r2SCAN meta-GGA predicts that O at the Σ7 (321)[-111] symmetric tilt grain boundary in bcc W (most stable site, one solute atom per 0.94 nm²) has a minimum O-W distance from the solute of 2.02 Å, a QTAIM charge of the O solute of -1.27 e and a Voronoi atomic volume of segregated O of 13.0 Å^3.